[r²SCAN on HSE06 geometries] β-Si3N4 [P63/m], C on Si's site next to C on Si's site, charge +1, spin 1/2, about Cs symmetry, nucleus: N with 1 C at 1.46 Å and 1 Si at 1.79 Å, with the most spin (remark: in a test radical the isotropic part was over 25% off the all-electron value): isotropic ¹⁴N hyperfine coupling a = 58.7 MHz, axial ¹⁴N hyperfine coupling b (A∥ = a + 2b) = 39.5 MHz